Computed values

PBEsol on rescaled r2SCAN geometries predicts that an additional F atom in a-Ta₅₀C₂₅N₂₅ (in one cell, at the highest saddle of the easiest endless path, with nearby atoms Ta 2.10, Ta 2.16, N 2.23, N 2.25, Ta 2.40, Ta 2.57 Å away, without zero-point energy) (remark: not checked against measurements; a site's energy may be too low, if the glass itself settled; a most stable site has a host atom moved to another place, and a lower one may have been missed; an unconverged hop may be higher; for H in metallic glasses such barriers are mostly above the measured ones; a learned potential made the glass) has an Ea,diff of 3.45 eV.
RPBE on rescaled r2SCAN geometries gives an additional O atom in a-Ta₃₉Al₁₄N₄₇ (in one cell, at the highest saddle of the easiest endless path, with nearby atoms Ta 2.01, Ta 2.03, Ta 2.11, Ta 2.45 Å away, without zero-point energy) (remark: not checked against measurements; a most stable site has a host atom moved to another place, and a lower one may have been missed; a lower path may have been missed; for H in metallic glasses such barriers are mostly above the measured ones; a learned potential made the glass) an Ea,diff of 3.02 eV.
PBEsol on rescaled r2SCAN geometries gives an extra N atom in amorphous W64B20N16 (mean over cells, without zero-point energy) (remark: not checked against measurements; a site's energy may be too low, if the glass itself settled; a most stable site has a host atom moved to another place, and a lower one may have been missed; a cell of the glass isn't fully settled; the settled glass's own saddles weren't calculated, which makes the barrier unsure; exchange with the host's own atoms wasn't searched, and may be easier; for H in metallic glasses such barriers are mostly above the measured ones; a learned potential made the glass) an Ea,diff of 2.46 eV.
PBEsol on rescaled r2SCAN geometries gives an additional B atom in a-WN (avg. over cells, w/o ZPE) (remark: not checked against measurements; a most stable site has a host atom moved to another place, and a lower one may have been missed; one hop may have a higher saddle; an unconverged hop may be higher; for H in metallic glasses such barriers are mostly above the measured ones; a learned potential made the glass) an Ea,diff of 3.07 eV.